Computed values

[RPA@r²SCAN] Si₃GeC₄ in P-43m: energy of mixing from SiC and GeC in the F-43m structure = 2.696 meV/atom